First-principles data

formula; symmetry; functional; result
CsNaCdSe2; I-4m2; SCAN+rVV10; harmonic average of the effective mass of holes over crystal directions 0.596 mₑ
MgCu2Te2; R-3m; PBEsol; frequency of the lowest Γ-point optical mode (negative values denote imaginary frequencies) 43.07 1/cm